When the reaction AlH3(N(CH3)3)* → AlH3* + N(CH3)3* on Al-terminated θ-CuAl2(001) precovered with 6.2 I per nm² (surface cell area 1.46 nm²) is calculated with rev-vdW-DF2 (remark: this method missed its lab check on clean surfaces' barriers; the surface itself rearranges; any barrier to entering the layer is left out; no saddle, and the path may rise further), the barrier along the proposed path, relative to the gas-phase reactant is -0.06 eV.